## (Ca, Si)-codoped w-AlN with Ca on 12.5% and Si on 12.5% of cation sites, zero pressure, one Al36Ca6Si6N48 SQS
HSE06 on r²SCAN+rVV10 geometries results
remark: this method missed its lab check
theoretical band gap Eg (counting any defect levels): 3.8 eV

## Sr-doped wurtzite Zn0.67Mg0.33O with Sr on 4.17% of cation sites, zero pressure, one Zn30Mg16Sr2O48 SQS
LDA results
remark: the same calculation in HSE06 missed its lab check
theoretical band gap Eg (counting any defect levels): 1.7 eV

## HfO2 (polar orthorhombic Pca2₁) doped with Sc on 6.25% of the cation sublattice and charge-balanced by vacancies on 1.56% of O sites, zero pressure, one Hf30Sc2O63 SQS
r²SCAN+rVV10 results
remark: not checked against measurements
theoretical band gap Eg (counting any defect levels): 3.9 eV

## polar orthorhombic (Pca21) ZrO2 with Ce on 12.5% of the cation sites, with the dopants filling adjacent cation planes in turn, normal to the polar phase's b axis, stress-free, Zr28Ce4O64 cell, lowest unconstrained path found for polarization reversal in 32 formula units
HSE06 on r²SCAN+rVV10 geometries results
theoretical band gap Eg (at the transition state): 3.9 eV

## zinc blende AlN with Cr on 8.33% of the cation sites, stress-free, one quasi-random Al44Cr4N48 cell
HSE06 on r²SCAN+rVV10 geometries results
remark: this method missed its lab check
theoretical band gap Eg (counting any defect levels): 1.4 eV

## HfO2 (Pbcn, SG 60) with samarium at 6.25% of cation sites, charge neutrality being kept by oxygen vacancies at 1.56% of oxygen sites, zero pressure, one Hf30Sm2O63 SQS
PBEsol results
remark: not checked against measurements; 4f levels left out
theoretical band gap Eg (counting any defect levels): 3.8 eV

## 3.12 cat.% La + 3.12 cat.% Gd co-doped tetragonal Hf0.5Zr0.5O2 (P42/nmc) with compensating O vacancies on 1.56% of O sites, zero pressure, one Hf15Zr15LaGdO63 SQS
r²SCAN results
remark: not checked against measurements; the tetragonal cell is distorted, and is tetragonal only on average; 4f levels left out
theoretical band gap Eg (counting any defect levels): 4.4 eV

## AlN:Gd (16.7 cat%), layered hexagonal structure with the layers fixed flat, εxx = εyy = +3% referred to the wurtzite phase's (0001) plane, one SQS realization, Al40Gd8N48
LDA results
remark: the same calculation in HSE06 missed its lab check; 4f levels left out
theoretical band gap Eg (counting any defect levels): 1.7 eV